First-principles data

rhombohedral CsH₉K₂Mg₃ (space group R-3m) was studied in r²SCAN + SOC, where its spin-orbit-induced spin splitting in the valence band equals 0.00 meV, its valence-band spin-splitting coefficient α equals 0.00 eV Å, its spin splitting ΔCB equals 0.00 meV and its spin-splitting strength α in the conduction band equals 0.00 eV Å. Within r²SCAN + SOC, orthorhombic OSSrZn (space group Cmcm) is found to have a spin-orbit-induced spin splitting in the valence band of 0.00 meV, a valence-band spin-splitting coefficient α of 0.00 eV Å, a spin splitting ΔCB of 0.00 meV and a spin-splitting strength α in the conduction band of 0.00 eV Å. Within r²SCAN + SOC, orthorhombic B₂H₈LiRb (space group Cmc2₁) is found to have a spin-orbit-induced spin splitting in the valence band of 0.00 meV and a spin splitting ΔCB of 0.00 meV. trigonal Au₆CsRb₃S₅ (space group P31m) was studied in r²SCAN + SOC, where its spin-orbit-induced spin splitting in the valence band equals 0.00 meV and its spin splitting ΔCB equals 2 meV. hexagonal Cl₂HLu (space group P6₃/mmc) was studied in r²SCAN + SOC, where its spin-orbit-induced spin splitting in the valence band equals 0.00 meV, its valence-band spin-splitting coefficient α equals 0.00 eV Å, its spin splitting ΔCB equals 0.00 meV and its spin-splitting strength α in the conduction band equals 0.00 eV Å. Within r²SCAN + SOC, orthorhombic Be₂K₂O₁₅Si₆ (space group Cmc2₁) is found to have a spin-orbit-induced spin splitting in the valence band of 0.00 meV and a spin splitting ΔCB of 0.00 meV. Within r²SCAN + SOC, triclinic C₁₈H₁₇FO₂S (space group P-1) is found to have a spin-orbit-induced spin splitting in the valence band of 0.00 meV, a valence-band spin-splitting coefficient α of 0.00 eV Å, a spin splitting ΔCB of 0.00 meV and a spin-splitting strength α in the conduction band of 0.00 eV Å. schmitterite (O₅TeU) was studied in r²SCAN + SOC, where its spin-orbit-induced spin splitting in the valence band equals 0.00 meV, its valence-band spin-splitting coefficient α equals 0.00 eV Å, its spin splitting ΔCB equals 0.00 meV and its spin-splitting strength α in the conduction band equals 0.00 eV Å. monoclinic I₃Re (space group P2₁/m) was studied in r²SCAN + SOC, where its spin-orbit-induced spin splitting in the valence band equals 0.00 meV, its valence-band spin-splitting coefficient α equals 0.00 eV Å, its spin splitting ΔCB equals 0.00 meV and its spin-splitting strength α in the conduction band equals 0.00 eV Å. cobaltite (AsCoS) was studied in r²SCAN + SOC, where its spin-orbit-induced spin splitting in the valence band equals 17 meV and its spin splitting ΔCB equals 4 meV. Within r²SCAN + SOC, orthorhombic O₆Pt₃Sr (space group Cmmm) is found to have a spin-orbit-induced spin splitting in the valence band of 0.00 meV, a valence-band spin-splitting coefficient α of 0.00 eV Å, a spin splitting ΔCB of 0.00 meV and a spin-splitting strength α in the conduction band of 0.00 eV Å. orthorhombic Hg₂InKS₄ (space group I222) was studied in r²SCAN + SOC, where its spin-orbit-induced spin splitting in the valence band equals 15 meV, its spin splitting ΔCB equals 0.00 meV and its spin-splitting strength α in the conduction band equals 0.15 eV Å.